First-principles data

| formula | symmetry | case | functional | average surface stress (fxx + fyy)/2 (positive in tension) [N/m] |
|---|---|---|---|---|
| Rh2HoSi2 | I4/mmm | (001) facet, outermost layer a half layer of Ho, subsurface Si | r2SCAN | 0.5 |
| Ba2AgSi3 | Fddd | (010) surface, ending in half a plane of Ba over AgSi2 | r2SCAN | -0.1 |
| ScBi3Se6 | P21/m | (100) facet, outermost layer Bi, subsurface Se | r2SCAN+rVV10 | -1.3 |
| Al6Co5 | Immm | (011) facet, outermost layer Al, subsurface Co and Al | r2SCAN | 0.8 |
| Mg2Au | Pnma | (100) surface, ending in Mg over Mg | r2SCAN | 0.9 |
| SnNi6Y12 | Im-3 | (100) facet, outermost layer 4 Y, subsurface Ni | r2SCAN | 0.4 |
| CuCo2Y2 | Immm | (101) facet, outermost layer a half layer of Cu, subsurface Y | r2SCAN | 2.2 |
| FeLa2BaS5 | I4/mcm | (101) facet, outermost layer a half layer of S, subsurface La | r2SCAN | 0.3 |